Computed values

Within DFT-HSE06, Sn2PbSi in P-6m2 (uniaxial strain ε = -1% along [0001]) (remark: without LO-TO splitting) is found to have a highest phonon wavenumber at q = 0 (without LO–TO splitting) of 420 cm⁻¹.